Computed values

- tetragonal carbon dioxide (CO2) (P42/mnm): DSH theoretical band gap 12.00 eV
- HfVNi4Si4 (Cmmm): MACE-MPA-0 (machine-learned potential) cell volume per atom 13.1 Å³/atom